triclinic C12H12Br2Cl2AuN2 (space group P-1, no. 2); r2SCAN+rVV10; calculated bandgap 0.00 eV
orthorhombic GePt2SiTa2 (space group Pmc21, no. 26); LDA (remark: doubtful: it includes the strain energy of another functional's geometry); heat of formation -0.61 eV atom⁻¹
orthorhombic AlKO2, +0.8% biaxial strain in the (001) plane; r²SCAN; calculated bandgap 4.85 eV
trigonal Se4Te2VW2 (space group P3m1, no. 156), on the lattice of TaW2Se4Te2; r2SCAN+rVV10; calculated bandgap 0.00 eV